We ran transition-state theory on r2SCAN+rVV10 on the reaction C4H10O3P* + H2O → BuPO3H2 + OH* at a full inhibitor layer of butylphosphonic acid (bound by BuPO3H2 + OH* → PC4H10O3* + H2O; 3.4 per nm²) on amorphous SiO2 with 4.1 OH per nm² (1.45 nm² cell, gas at 10 Pa) (remark: this method missed its lab check on layers' densities and losses; one patch of a glass that a learned potential made; the saddle covers only part of the step; the slab has a lower form; the top comes before the co-reactant splits) and found that its Arrhenius activation energy of the reaction from the adsorbed state (250 °C) is 1.37 eV, its log10 of the prefactor of the reaction from the adsorbed state in s⁻¹ (250 °C) is 12.8, its log10 of the rate constant of the reaction from the adsorbed state in s⁻¹ (250 °C) is -0.5, its log10 of the reverse rate constant in s⁻¹ (250 °C) is 3.4 and its log10 of the reaction probability per collision (250 °C) is -9.1.